{"formula": "Ge3Si7", "sg": "Cm", "case": "P substituting for Si (site 6 of 7), 1 in 21", "xc": "r2SCAN", "remark": "doubtful: it includes the strain energy of another functional's geometry", "substitution energy [eV]": 0.41}
{"formula": "ordered Ge0.125Si0.875", "sg": "Amm2", "case": "substitutional As impurity at the Ge site, on 1 of 4 sublattice sites", "xc": "r2SCAN", "remark": "doubtful", "substitution energy [eV]": 0.36}
{"formula": "CsHgSb", "sg": "P63/mmc", "case": "Ge substituting for Sb, 1 in 8", "xc": "PW91", "remark": "doubtful: it includes the strain energy of another functional's geometry", "substitution energy [eV]": 1.07}
{"formula": "ZrAg5Sn2", "sg": "Pmm2", "case": "substitutional Cd impurity at the Sn site (site 1 of 2), on 1 of 8 sublattice sites", "xc": "PET-OMAD-S (machine-learned potential)", "remark": "doubtful: it relaxed to a cell whose proportions differ from the given one's by over 8%", "substitution energy [eV]": 0.29}
{"formula": "HfOs", "sg": "R-3m", "case": "substitutional Nb impurity at the Hf site, +2% (111) epitaxial strain, dopant fraction 1/16", "xc": "AM05", "remark": "doubtful: it includes the strain energy of another functional's geometry", "substitution energy [eV]": 1.14}
{"formula": "Ge7C", "sg": "P-43m", "case": "substitutional N impurity at the C site, on 1 of 4 sublattice sites", "xc": "PBEsol", "substitution energy [eV]": -0.39}
{"formula": "ZrHg3", "sg": "Pm-3m", "case": "substitutional Cu impurity at the Zr site, on 1 of 8 sublattice sites", "xc": "PET-OMat-S (machine-learned potential)", "substitution energy [eV]": 1.43}
{"formula": "Ba2SrHf3O9", "sg": "Cmmm", "case": "N substituting for O (site 4 of 4), 1 in 18", "xc": "SevenNet-l3i5+D3(BJ) (machine-learned potential)", "substitution energy [eV]": 5.30}
{"formula": "Ge2STe", "sg": "Cm", "case": "C substituting for Ge (site 4 of 4), 1 in 16", "xc": "r2SCAN", "remark": "doubtful: it includes the strain energy of another functional's geometry", "substitution energy [eV]": 3.66}
{"formula": "WSBr", "sg": "F-43m", "case": "substitutional Re impurity at the W site, on 1 of 8 sublattice sites", "xc": "MACE-MPA-0 (machine-learned potential)", "substitution energy [eV]": 0.40}
{"formula": "Ge3Si3N8", "sg": "P-6", "case": "Al substituting for Si, 1 in 6", "xc": "SevenNet-l3i5+D3(BJ) (machine-learned potential)", "substitution energy [eV]": 1.28}
{"formula": "ordered Sn1.5Si1.5N4", "sg": "P-6", "case": "substitutional Bi impurity at the Si site, on 1 of 6 sublattice sites", "xc": "PBEsol", "substitution energy [eV]": 5.93}
{"formula": "rock-salt AlAs", "sg": "Fm-3m", "case": "Hg substituting for Al, 1 in 16", "xc": "r2SCAN", "remark": "doubtful", "substitution energy [eV]": 1.42}
{"formula": "HfVTe4", "sg": "P2/m", "case": "Nb substituting for V, 1 in 4", "xc": "rev-vdW-DF2", "substitution energy [eV]": -0.32}
{"formula": "RuIrPtNiAl4", "sg": "Pmmm", "case": "Ag substituting for Pt, 1 in 4", "xc": "PBEsol", "substitution energy [eV]": 1.99}
{"formula": "rhombohedral perovskite cesium germanium tribromide", "case": "substitutional In impurity at the Ge site, on 1 of 7 sublattice sites", "xc": "PET-OMAD-S (machine-learned potential)", "substitution energy [eV]": -0.26}
{"formula": "TiAu4", "sg": "C2/m", "case": "substitutional Ag impurity at the Au site, on 1 of 24 sublattice sites", "xc": "AM05", "remark": "doubtful: it includes the strain energy of another functional's geometry", "substitution energy [eV]": 0.23}
{"formula": "LiSc2Ga2", "sg": "P4/mbm", "case": "substitutional Hf impurity at the Sc site, on 1 of 12 sublattice sites", "xc": "PBEsol", "remark": "doubtful: it includes the strain energy of another functional's geometry", "substitution energy [eV]": 0.32}
{"formula": "ordered Sn0.25Ge0.75C", "sg": "Pm", "case": "substitutional Ga impurity at the Ge site (site 1 of 3), on 1 of 12 sublattice sites", "xc": "PBE", "substitution energy [eV]": -0.35}
{"formula": "Sn6C5Ge", "sg": "P3m1", "case": "substitutional P impurity at the Sn site (site 2 of 6), on 1 of 18 sublattice sites", "xc": "PBEsol", "remark": "doubtful: the cell isn't fully relaxed", "substitution energy [eV]": -1.21}
{"formula": "germanium", "sg": "P-3m1", "case": "substitutional P impurity, -2% (0001) epitaxial strain, dopant fraction 1/36", "xc": "PBEsol", "remark": "doubtful: it includes the strain energy of another functional's geometry", "substitution energy [eV]": 0.34}
{"formula": "K3NaS2O8", "sg": "P-3m1", "case": "substitutional Cs impurity at the K site (20-fold site), on 1 of 9 sublattice sites", "xc": "PBE+D3(BJ)", "remark": "doubtful: it includes the strain energy of another functional's geometry", "substitution energy [eV]": 0.55}
{"formula": "Mg2YB6", "sg": "P2/m", "case": "substitutional Lu impurity at the Y site, on 1 of 4 sublattice sites", "xc": "PET-OMat-S (machine-learned potential)", "substitution energy [eV]": -0.37}
{"formula": "BaNiSe2", "sg": "R-3m", "case": "Sb substituting for Se, 1 in 16", "xc": "PBE", "remark": "doubtful: it includes the strain energy of another functional's geometry", "substitution energy [eV]": 1.87}